crystal  system  functional  remark  binding energy (positive if they attract) (In_Hf(0) + F_i(0) → In_Hf–F_i(0)) [eV]
monoclinic hafnium(IV) oxide  In substituting for Hf next to a F interstitial defect  HSE  In_Hf–F_i(0) can rearrange into a lower defect; the host may rearrange around In_Hf–F_i(0); In_Hf–F_i can rearrange into a lower defect; the host may rearrange around F_i(0); F_i can rearrange into a lower defect  1.76